formula & symmetry & system & functional & result \\
\hline
ordered HgS$_{0.5}$Se$_{0.5}$ & P3m1, #156 & [0001] axis strained uniaxially by +2% & PET-OMat-S (machine-learned potential) & lowest zone-center optical phonon frequency (negative if imaginary) 24.55 cm^-1 \\
ScTlS2 & P63/mmc & +2% biaxial strain in the (10-10) plane & r2SCAN & lowest zone-center optical phonon frequency (negative if imaginary) 29.45 cm^-1; mean high-frequency relative permittivity 7.776; directionally averaged long-wavelength refractive index 2.789 \\
tetragonal CsO$_{2}$ & I4/mmm, #139 & +2% biaxial strain parallel to (001) & PBEsol & lowest zone-center optical phonon frequency (negative if imaginary) 108.7 cm^-1 \\
CaO$_{6}$SnSrTi & Pmm2, #25 & - & r2SCAN & lowest zone-center optical phonon frequency (negative if imaginary) -99.56 cm^-1 \\
NbNi$_{9}$Zn$_{2}$ & P4/mmm, #123 & - & PET-OMat-S (machine-learned potential) & lowest zone-center optical phonon frequency (negative if imaginary) 99.91 cm^-1 \\
RuAl2 & I4/mmm & -1% uniaxial strain along [100] & PBE & lowest zone-center optical phonon frequency (negative if imaginary) 245.6 cm^-1 \\
ordered Cd$_{0.5}$Zn$_{0.5}$Se & R3m, #160 & +4.5% biaxial strain parallel to (0001) & SevenNet-l3i5 (machine-learned potential) & lowest zone-center optical phonon frequency (negative if imaginary) 44.92 cm^-1 \\
Al$_{3}$GaIn$_{2}$N$_{6}$ & P3m1, #156 & - & PET-OMat-S (machine-learned potential) & lowest zone-center optical phonon frequency (negative if imaginary) 59.73 cm^-1 \\
BiO$_{6}$Pb$_{2}$Ta & Fm$\bar{3}$m, #225 & - & PBEsol & lowest zone-center optical phonon frequency (negative if imaginary) -212.7 cm^-1 \\
rock-salt ZrN & Fm-3m & +3% uniaxial strain along [111] & PBE & lowest zone-center optical phonon frequency (negative if imaginary) 459.8 cm^-1 \\
MoSe$_{2}$ & - & two-dimensional structure, -2.4% in-plane uniaxial strain perpendicular to the shortest lattice vector & LDA & lowest zone-center optical phonon frequency (negative if imaginary) 170.9 cm^-1 \\
BGaP$_{2}$ & R3m, #160 & +1% strain along the [0001] axis, no transverse cell relaxation & PBEsol & lowest zone-center optical phonon frequency (negative if imaginary) 125.6 cm^-1 \\
CdGeNSb & P3m1 & - & PET-OMat-S (machine-learned potential) & lowest zone-center optical phonon frequency (negative if imaginary) 56.16 cm^-1 \\
antifluorite Mg$_{2}$Sn & - & - & vdW-DF2 & lowest zone-center optical phonon frequency (negative if imaginary) 155.4 cm^-1 \\
L10 FePd & P4/mmm, #123 & - & PET-OMat-S (machine-learned potential) & lowest zone-center optical phonon frequency (negative if imaginary) 163.7 cm^-1 \\
MgHfP2 & R-3m & - & PBE & lowest zone-center optical phonon frequency (negative if imaginary) 133.3 cm^-1 \\
Al$_{2}$PY & P6$_{2}$22, #180 & - & PET-OMat-S (machine-learned potential) & lowest zone-center optical phonon frequency (negative if imaginary) -149.7 cm^-1 \\
Sn3SiSe8 & P-3m1 & - & MACE-MPA-0+D3(BJ) (machine-learned potential) & lowest zone-center optical phonon frequency (negative if imaginary) 13.94 cm^-1 \\
GaSe & - & two-dimensional structure, uniaxially strained by +0.8% along a shortest lattice vector & PET-MAD-S 1.6+D3(BJ) (machine-learned potential) & lowest zone-center optical phonon frequency (negative if imaginary) 53.23 cm^-1 \\
MoNbS$_{8}$Ti$_{2}$ & C2/m, #12 & - & GFN1-xTB (tight binding) & lowest zone-center optical phonon frequency (negative if imaginary) -85.75 cm^-1 \\
InBP2 & R3m & - & r2SCAN & lowest zone-center optical phonon frequency (negative if imaginary) 96.74 cm^-1 \\
Al$_{2}$NbPt & I$\bar{4}$m2, #119 & - & MACE-MPA-0 (machine-learned potential) & lowest zone-center optical phonon frequency (negative if imaginary) 111.2 cm^-1 \\
Co$_{2}$P$_{2}$TiZr & P$\bar{4}$m2, #115 & - & BLYP & lowest zone-center optical phonon frequency (negative if imaginary) 150.1 cm^-1; mean high-frequency relative permittivity 18.86; directionally averaged long-wavelength refractive index 4.343 \\
delta-NW & P$\bar{6}$m2, #187 & +3.6% strain along the [1$\bar{1}$00] axis, no transverse cell relaxation & PBEsol & lowest zone-center optical phonon frequency (negative if imaginary) 426.2 cm^-1 \\